Computed values

r²SCAN run on SnCuSm (P6₃mc) finished: mean interband ε2 from 800 to 2500 nm = 15